- BaSrScTaO<sub>6</sub> (space group No. 216): SevenNet-l3i5 (machine-learned potential) G<sub>H</sub> 86.59 GPa, polycrystalline Young's modulus (Hill) 217.7 GPa, highest zone-center phonon frequency of the computed cell 805.7 cm⁻¹, VRH Poisson's ratio 0.257, longitudinal wave speed c<sub>L</sub> in a polycrystal 6.394 km/s, aggregate shear-wave velocity V<sub>S</sub> 3.657 km/s
- CsRbZrF<sub>6</sub> (space group No. 156): PW91 G<sub>H</sub> 12.91 GPa, polycrystalline Young's modulus (Hill) 33.81 GPa, highest zone-center phonon frequency of the computed cell 560.6 cm⁻¹, alloy formation enthalpy from the P-3m1 parent compounds Cs<sub>2</sub>ZrF<sub>6</sub> and Rb<sub>2</sub>ZrF<sub>6</sub> 4.259 meV/atom, VRH Poisson's ratio 0.309, longitudinal wave speed c<sub>L</sub> in a polycrystal 3.345 km/s